CsHBr2 in I4/mcm by r²SCAN+rVV10 -> ΔHf -1.2 eV/atom
BiBr in Cmcm by r²SCAN+rVV10 -> ΔHf -0.5 eV/atom
Mg5Rh6As6 in Im-3m by DFT (r2SCAN) -> ΔHf -0.7 eV/atom